tetragonal LaVO<sub>4</sub> [No. 88]
functional: GGA-PBEsol
minimum optical phonon frequency ω<sub>min</sub> at the Γ point (imaginary modes negative): 104.1 cm⁻¹
lattice thermal conductivity (κ<sub>xx</sub> + κ<sub>yy</sub> + κ<sub>zz</sub>)/3 at room temperature: 4.620 W/(m·K)
κ<sub>L</sub> (⊥ c, 300 K): 5.004 W/(m·K)
c-axis lattice thermal conductivity at room temperature: 3.853 W/(m·K)
isotropic average of the lattice thermal conductivity tensor at room temperature in the absence of isotopic disorder: 4.623 W/(m·K)

tetragonal Cs<sub>2</sub>SrZnI<sub>2</sub>Br<sub>4</sub> [No. 139]
functional: M06-SX
theoretical E<sub>g</sub>: 3.94 eV